Computed values

Task: estimate the PBE+U result for O$_{7}$SiV$_{2}$Zn$_{2}$ [P-42$_{1}$m].
Answer: volume 13.3 Å³ per atom

Q: What does r2SCAN give for BaPt5 [P6/mmm] (-1.5% biaxial strain in the (0001) plane) (remark: doubtful)?
A: The energy relative to the unstrained cell is 6.811 meV/atom.

Q: What does r2SCAN give for CdFeOTe [Cmmm]?
A: The net magnetic moment is 0.00 μB per atom.

Task: estimate the LDA result for LaYSc2O6 [Cm] (+2.25% uniaxial strain along [100]).
Answer: hole mass (harmonic mean over directions) 1.647 m_e, energy relative to the unstrained cell 2.876 meV/atom and uniaxial stress, positive in tension 3.131 GPa

Task: estimate the PBE result for BeCSnTe [I2$_{1}$2$_{1}$2$_{1}$] (remark: doubtful).
Answer: density of states within about 0.2 eV of the Fermi level 0.143 states/eV per atom

Q: What does GW (G0W0@PBE) give for 2H-silicon carbide [P6$_{3}$mc]?
A: The theoretical smallest direct gap is 4.942 eV.
As measured, SiC (cubic, F-43m) has a smallest direct gap of 6.0 eV (300 K).

Task: estimate the PBEsol result for beryllium (Be) [P6$_{3}$/mmc].
Answer: bulk modulus 124 GPa
Experimentally, it has a bulk modulus of 110 GPa (hcp).

Task: estimate the r2SCAN result for sodium selenide (Na$_{2}$Se) [P6$_{3}$/mmc].
Answer: bulk modulus 28 GPa

Task: estimate the MACE-MPA-0 (machine-learned potential) result for VTaO4 [I-4m2] (-3% biaxial strain in the (110) plane).
Answer: energy relative to the unstrained cell 12.70 meV/atom and mean in-plane stress, positive in tension -5.285 GPa

Q: What does GW (G0W0@PBE) give for BaTiO3 [Amm2] (+3% uniaxial strain along [010])?
A: The theoretical smallest direct gap is 4.955 eV.
Experimentally, unstrained BaTiO3 (P4mm) has a smallest direct gap of 3.05 eV (298 K, optical absorption).

Task: estimate the r²SCAN+rVV10 result for ZrWO5 [C2] (Amm2 order).
Answer: theoretical band gap 0.44 eV

Q: What does SevenNet-0 (machine-learned potential) give for GeSi$_{3}$Sn$_{4}$ [Pm]?
A: The volume is 28.0 Å³ per atom.

Task: estimate the MACE-MPA-0 (machine-learned potential) result for AlGaInO$_{6}$Sc [R3] (uniaxial strain ∥ [0001]: +1.5%).
Answer: volume 11.0 Å³ per atom

Task: estimate the PBEsol result for a two-dimensional structure of germanium monoselenide (GeSe).
Answer: lattice constant a 3.940 Å, lattice constant b 4.050 Å, mean distance to the nearest neighbour 2.506 Å and height between the outermost atoms 2.655 Å

Task: estimate the optB88-vdW result for omega-phase titanium (P = 2 GPa).
Answer: density of states within about 0.2 eV of the Fermi level 0.983 states/eV per atom and mean Fermi velocity 2.306 10⁵ m/s

Q: What does PBE give for BiCuSeTe [Pmc2$_{1}$]?
A: The lattice constant a is 4.250 Å, the lattice constant b is 4.370 Å, the lattice constant c is 12.63 Å, the density is 6.783 g/cm³, the mean distance to the nearest neighbour is 2.544 Å and the shortest distance from Bi to its first shell of neighbours is 2.713 Å.